Computed values

Within HSE06@PBE, Bi$_2$InGaO$_6$ [P$\bar{6}$m2] (under 6 GPa) is found to have a calculated minimum direct energy gap of 3.173 eV.
Within rSCAN, 4H-ZnS is found to have a calculated minimum direct energy gap of 2.744 eV. Measurements on ZnS (P63mc) find a band gap of 3.85 eV (4H).
In3Ga2Al3N8 [P3m1] was studied in HSE06@PBE, where its calculated minimum direct energy gap equals 1.511 eV.
Within PBE0@PBE, chalcopyrite LiInTe2 [I-42d] is found to have a calculated minimum direct energy gap of 2.884 eV. When it is measured, the band gap is 1.5 eV (tetragonal, direct).
CaZnO2 [P3m1] (-2% biaxial strain in the (0001) plane) was studied in PBE0@PBE, where its calculated minimum direct energy gap equals 4.939 eV.
wurtzite MgTe (+4.5% (10$\bar{1}$0) biaxial strain) was studied in r2SCAN meta-GGA, where its calculated minimum direct energy gap equals 2.659 eV. Experimentally, unstrained MgTe (β, wurtzite, P63mc) has a band gap of 3.49 eV (direct).
YSc$_2$GaN$_4$ [I$\bar{4}$m2] was studied in DFT (PBE), where its calculated minimum direct energy gap equals 0.609 eV.
Within HSE06@PBE, Ca$_4$Te$_3$Se [Pm$\bar{3}$m] is found to have a calculated minimum direct energy gap of 2.469 eV.
Within GW (G0W0 from PBE), GeSnO$_4$ [Cmmm] is found to have a calculated minimum direct energy gap of 2.640 eV.
Within DFT (PBE), La2CdTiO6 [Fm-3m] is found to have a calculated minimum direct energy gap of 2.214 eV.
Within HSE06@PBE, B1 NaBr (+2.4% (001) biaxial strain) is found to have a calculated minimum direct energy gap of 5.052 eV. Experiment gives unstrained NaBr (Fm-3m) a band gap of 7.7 eV (single crystal).
cubic perovskite PbTiO$_3$ (Pm-3m starting model) was studied in HSE06 hybrid DFT, where its calculated minimum direct energy gap equals 2.740 eV.